monoclinic W3TaNb2Pt6 (C2/m, no. 12) / PET-OMat-S (machine-learned potential) / polycrystalline shear wave velocity 2.642 km s⁻¹ / Debye temperature (elastic) 348.1 K
triclinic Ba2Sb3AsP2 (P1, no. 1) / PET-OMAD-S (machine-learned potential) / polycrystalline shear wave velocity 1.833 km s⁻¹ / Debye temperature (elastic) 196.1 K
monoclinic ordered Ta0.25Nb0.75P (Cm, no. 8) / PET-OMAD-S (machine-learned potential) / polycrystalline shear wave velocity 3.510 km s⁻¹ / Debye temperature (elastic) 471.6 K
rhombohedral YMn3AlGa3O12 (R-3, no. 148) / HSE06 (remark: not the ground state) / polycrystalline shear wave velocity 4.521 km s⁻¹ / Debye temperature (elastic) 702.1 K
monoclinic Ca2PdPtIn (C2, no. 5) / PET-OMAD-S (machine-learned potential) / polycrystalline shear wave velocity 1.899 km s⁻¹ / Debye temperature (elastic) 225.5 K
orthorhombic TiTa5NiPt (Pmm2, no. 25) / PET-OMat-S (machine-learned potential) / polycrystalline shear wave velocity 2.277 km s⁻¹ / Debye temperature (elastic) 296.9 K
monoclinic Hf7TiMo2Ir6 (C2, no. 5) / MACE-MPA-0 (machine-learned potential) / polycrystalline shear wave velocity 2.151 km s⁻¹ / Debye temperature (elastic) 278.0 K
LaScCo2GeSi (Imm2) / MACE-MPA-0 (machine-learned potential) (remark: doubtful: it relaxed to a cell whose proportions differ from the given one's by over 8%) / polycrystalline shear wave velocity 2.530 km s⁻¹ / Debye temperature (elastic) 318.2 K
MgHg2Se2S (P1) / PET-MAD-S 1.6 (machine-learned potential) / polycrystalline shear wave velocity 1.537 km s⁻¹ / Debye temperature (elastic) 171.2 K
orthorhombic SrCaGeO4 (Cmcm, no. 63) / rigid-ion Morse (force field) / polycrystalline shear wave velocity 3.707 km s⁻¹ / Debye temperature (elastic) 531.4 K
Rb2AuCuTe2 (C2/m) / PBEsol / polycrystalline shear wave velocity 0.907 km s⁻¹ / Debye temperature (elastic) 90.54 K
cubic Mn4Co8Pb3Sb (Pm-3m, no. 221) / SevenNet-0 (machine-learned potential) / polycrystalline shear wave velocity 1.676 km s⁻¹ / Debye temperature (elastic) 234.9 K